[TM] Zr2Si (dizirconium silicide) [P4/nmm, No. 129]: electronic DOS in a window of about ±0.2 eV centered on the Fermi energy = 0.633 states/eV per atom
[GGA-PBEsol] TiMoMn4 [F-43m, No. 216], (001)-plane biaxial strain: +1.6% (remark: doubtful: the average over energy may be far from the value at the Fermi level itself, and can even change the other way): electronic DOS in a window of about ±0.2 eV centered on the Fermi energy = 1.592 states/eV per atom
[WC] VCo [Pm-3m], +3% uniaxial strain along [111]: electronic DOS in a window of about ±0.2 eV centered on the Fermi energy = 1.061 states/eV per atom, average Fermi velocity = 2.594 10⁵ m/s, spin polarization around the Fermi energy = 68.41 %, largest local magnetic moment (spin contribution) = 1.193 Bohr magnetons
[GGA-PBEsol] Cu3In2Sn3 [R-3m, No. 166], constrained to the Ag3In2Sn3 lattice (remark: doubtful): electronic DOS in a window of about ±0.2 eV centered on the Fermi energy = 0.362 states/eV per atom